DFT results

Formula	Space group	System	Theory	Result
Ti2WGe2Si4	C222	-	DFT-r2SCAN	e-ph coupling constant 0.264; average distance an electron travels between collisions at 300 K 12.93 nm
NiPtZnTa	I-4m2	-	DFT-r2SCAN	electron-phonon resistivity at 300 K 43.3 μΩ cm
SnPdAg2	P4/mmm	-	DFT (LDA)	electronic density of states near the Fermi level (within about 0.4 eV) 0.380 states/eV per atom
NbVP2	Pmc21	with the lattice vectors of VWP2	DFT-HSE06	calculated energy band gap 0.00 eV
Zn3LiTlO4	Cm	-	DFT (LDA)	electron effective mass m* 0.59 m₀
Al3As2Sb	P3m1	+2% biaxial strain in the (0001) plane, other dimensions held	DFT-r2SCAN	strain energy E_s 9.867 meV atom⁻¹; mean biaxial stress (tension positive) 3.046 GPa
BiHgRbBr5Cl	P1	-	DFT-PBEsol	speed of sound (shear waves, polycrystal) 0.897 km s⁻¹; Θ_D (elastic) 89.72 K
TiZnCu2S2Se2	Fmm2	-	DFT-HSE06	calculated min. direct gap 1.617 eV; directionally averaged hole effective mass (harmonic mean) 0.839 m₀